{"formula": "polar orthorhombic (Pca21) HfO2 with Gd on 12.5% of the cation sites and compensating vacancies on 3.12% of the O sites", "case": "(001) layer under equibiaxial strain of -2%, one Hf28Gd4O62 special quasi-random cell, domain-wall-free switching through Pbcm with oxygen displaced across the cation layers", "xc": "GGA-PBEsol", "remark": "the same calculation in r2SCAN+rVV10 missed its lab check; real films switch at far lower fields", "ideal coercive field from the steepest point of the switching energy profile, forward [MV/cm]": 21.7, "backward intrinsic coercive field (maximum-slope estimate from the switching path) [MV/cm]": 16.4}
{"formula": "polar orthorhombic (Pca21) HfO2 with Sc on 12.5% of the cation sites and compensating vacancies on 3.12% of the O sites", "case": "(001) layer under equibiaxial strain of +2%, one Hf28Sc4O62 special quasi-random cell, domain-wall-free switching through Pbcm with oxygen displaced across the cation layers", "xc": "r2SCAN+rVV10", "remark": "this method missed its lab check; includes an atom's hop to another site; real films switch at far lower fields", "ideal coercive field from the steepest point of the switching energy profile, forward [MV/cm]": 16.3, "backward intrinsic coercive field (maximum-slope estimate from the switching path) [MV/cm]": 17.1}
{"formula": "polar orthorhombic (Pca21) ZrO2 with N on 3.12% of the anion sites and H on 3.12% of the anion sites", "case": "stress-free, Zr32O60N2H2 cell, uniform polarization reversal with the polar and spacer layers swapping roles", "xc": "GGA-PBEsol", "remark": "the same calculation in r2SCAN+rVV10 missed its lab check; real films switch at far lower fields", "ideal coercive field from the steepest point of the switching energy profile, forward [MV/cm]": 9.7, "backward intrinsic coercive field (maximum-slope estimate from the switching path) [MV/cm]": 4.5}
{"formula": "polar orthorhombic HfO2 (space group Pca2_1) with 12.5% of the cations replaced by Al and 6.25% by Mo", "case": "unstressed, one Hf26Al4Mo2O64 SQS, uniform polarization inversion, SA-type oxygen displacement across the cation planes, Pbcm structure on the path", "xc": "r2SCAN+rVV10", "remark": "this method missed its lab check; real films switch at far lower fields", "ideal coercive field from the steepest point of the switching energy profile, forward [MV/cm]": 14.7, "backward intrinsic coercive field (maximum-slope estimate from the switching path) [MV/cm]": 16.9}
{"formula": "cation-deficient wurtzite Al0.75Sc0.25N with 2.08% of cation sites vacant to compensate Si on 6.25% of cation sites", "case": "(0001) layer under equibiaxial strain of 0%, one Al32Sc12Si3N48 special quasi-random cell, domain-wall-free polarity inversion through the h-BN-like layered structure", "xc": "LDA", "remark": "the same calculation in r2SCAN+rVV10 missed its lab check; real films switch at far lower fields", "ideal coercive field from the steepest point of the switching energy profile, forward [MV/cm]": 24.0, "backward intrinsic coercive field (maximum-slope estimate from the switching path) [MV/cm]": 24.6}
{"formula": "polar orthorhombic (Pca21) Hf0.25Zr0.75O2 with Ga on 6.25% of the cation sites and compensating vacancies on 1.56% of the O sites", "case": "unstressed, one Zr23Hf7Ga2O63 SQS, uniform polarization inversion, SA-type oxygen displacement across the cation planes, Pbcm structure on the path", "xc": "r²SCAN", "remark": "the same calculation in r2SCAN+rVV10 missed its lab check; real films switch at far lower fields", "ideal coercive field from the steepest point of the switching energy profile, forward [MV/cm]": 16.2, "backward intrinsic coercive field (maximum-slope estimate from the switching path) [MV/cm]": 14.2}
{"formula": "HfO2:(Al,H) in the polar Pca2₁ phase, 3.12% cation-site Al and 1.56% anion-site H", "case": "unstressed, one Hf31AlO63H SQS, uniform polarization inversion, SA-type oxygen displacement across the cation planes, Pbcm structure on the path", "xc": "r2SCAN+rVV10", "remark": "this method missed its lab check; real films switch at far lower fields", "ideal coercive field from the steepest point of the switching energy profile, forward [MV/cm]": 18.4, "backward intrinsic coercive field (maximum-slope estimate from the switching path) [MV/cm]": 14.8}
{"formula": "(Mg, Hf)-codoped w-GaN with Mg on 8.33% and Hf on 8.33% of cation sites", "case": "(0001) layer under equibiaxial strain of 0%, one Ga40Mg4Hf4N48 special quasi-random cell, domain-wall-free polarity inversion through the h-BN-like layered structure", "xc": "LDA", "remark": "the same calculation in r2SCAN+rVV10 missed its lab check; real films switch at far lower fields", "ideal coercive field from the steepest point of the switching energy profile, forward [MV/cm]": 35.4, "backward intrinsic coercive field (maximum-slope estimate from the switching path) [MV/cm]": 35.4}
{"formula": "(Mg, Zr)-codoped w-AlN with Mg on 16.7% and Zr on 16.7% of cation sites", "case": "(0001) layer under equibiaxial strain of -1%, one Al32Mg8Zr8N48 special quasi-random cell, domain-wall-free polarity inversion through the h-BN-like layered structure", "xc": "r2SCAN+rVV10", "remark": "this method missed its lab check; real films switch at far lower fields", "ideal coercive field from the steepest point of the switching energy profile, forward [MV/cm]": 27.9, "backward intrinsic coercive field (maximum-slope estimate from the switching path) [MV/cm]": 27.4}
{"formula": "polar orthorhombic ZrO2 (space group Pca2_1) with 6.25% of the cations replaced by Y and 6.25% by V", "case": "unstressed, one Zr28Y2V2O64 SQS, uniform polarization inversion, SA-type oxygen displacement across the cation planes, Pbcm structure on the path", "xc": "r²SCAN", "remark": "the same calculation in r2SCAN+rVV10 missed its lab check; real films switch at far lower fields", "ideal coercive field from the steepest point of the switching energy profile, forward [MV/cm]": 10.2, "backward intrinsic coercive field (maximum-slope estimate from the switching path) [MV/cm]": 8.7}
{"formula": "polar orthorhombic (Pca21) ZrO2 with Y on 3.12% of the cation sites and H on 1.56% of the anion sites", "case": "stress-free, one quasi-random Zr31YO63H cell, uniform polarization reversal with oxygen crossing the cation planes, through Pbcm", "xc": "GGA-PBEsol", "remark": "the same calculation in r2SCAN+rVV10 missed its lab check; real films switch at far lower fields", "ideal coercive field from the steepest point of the switching energy profile, forward [MV/cm]": 14.2, "backward intrinsic coercive field (maximum-slope estimate from the switching path) [MV/cm]": 14.2}
{"formula": "polar orthorhombic HfO2 (space group Pca2_1) with 3.12% of the cations replaced by Ca and 6.25% by Ta", "case": "mechanically free, single SQS configuration Hf29Ta2CaO64, uniform polarization flip, spacer layers turn polar and polar layers turn into spacers", "xc": "r²SCAN", "remark": "the same calculation in r2SCAN+rVV10 missed its lab check; another path to the same state is lower; real films switch at far lower fields", "ideal coercive field from the steepest point of the switching energy profile, forward [MV/cm]": 14.7, "backward intrinsic coercive field (maximum-slope estimate from the switching path) [MV/cm]": 19.1}